Computed values

Formula & Space group & System & Theory & CBM depth below vacuum [eV] \\
\hline
ordered In$_{0.5}$Ga$_{0.5}$N & #160 & (11$\bar{2}$0) surface plane, d$_{slab}$ = 5.1 Å & PW91 & 4.44 \\
NbO$_5$Ta & #11 & (010) surface plane, d$_{slab}$ = 3.8 Å & PBEsol & 4.04 \\